Computed values

W$_2$MoSi$_6$ (C222), (001) in-plane biaxial strain of +3% by r2SCAN -> calculated electronic band gap 0.00 eV
Bi$_3$Te$_2$Se (P3m1), ε = -4.5% along [1$\bar{1}$00], all other strain components zero by PBE+D3(BJ) -> avg. NN distance r$_{NN}$ 2.994 angstrom, minimum first-shell distance around Se 2.863 angstrom, maximum distance from Se to its first-shell neighbors 3.080 angstrom
Nb6AlSiC4 (P-6m2) by PBEsol -> density of states N(E) averaged over approximately E$_F$ ± 0.4 eV 0.372 states/eV per atom, VRH shear modulus G 137.0 GPa, Young's modulus (Voigt–Reuss–Hill average) 342.7 GPa, elastic modulus C$_{11}$ 394.0 GPa, elastic modulus C$_{12}$ 143.2 GPa, elastic modulus C$_{13}$ 157.3 GPa
ordered InP$_{0.8}$As$_{0.2}$ (R3m) by PBEsol (remark: doubtful: it includes the strain energy of another functional's geometry) -> formation enthalpy -0.19 eV atom⁻¹
fluorite-type SnO$_2$ by LDA -> theoretical density 7.778 g/cm3, avg. NN distance r$_{NN}$ 2.186 angstrom, a-axis length 5.049 angstrom, ⟨d⟩ from the Sn site to its 8 NNs 2.186 angstrom [measured: SnO2 (tetragonal, P42/mnm): density 7 g/cm³]
Pb$_2$TiSnO$_6$ (P4/mmm) by PBE -> volume per atom 13.3 Å^3/atom
Lu$_2$ScNi$_2$ (P4/mbm) by PBE -> highest spin magnetic moment among all atomic sites 0.000 μ_B
ordered CdS$_{0.5}$Te$_{0.25}$Se$_{0.25}$ (Pm), Pm ordered phase, 46% dissimilar pairs by r2SCAN -> volume per atom 28.5 Å^3/atom